DFT results

| formula | symmetry | case | functional | remark | energy of formation [eV/atom] | lab value |
|---|---|---|---|---|---|---|
| Hf4CN3 | No. 221 | - | LDA | - | -1.96 | - |
| SiGe | No. 4 | - | r2SCAN | - | 0.01 | - |
| Zn2EuP2 | No. 164 | - | PBEsol | - | -0.77 | - |
| RuNa2O3 | No. 12 | - | MS2 | doubtful: it includes the strain energy of another functional's geometry | -1.48 | - |
| Sn6CuAu2Ag3 | No. 148 | - | LAK | doubtful: it includes the strain energy of another functional's geometry | 0.14 | - |
| In2SeS | R3m | sheet, 1 layer | PBE+D3 | doubtful: it includes the strain energy of another functional's geometry | -0.52 | - |
| Pt2Cu3 | R-3m | - | PBE | doubtful: it includes the strain energy of another functional's geometry | -0.03 | - |
| aluminium antimonide | - | - | PBE | - | -0.18 | formation enthalpy -0.26 eV/atom |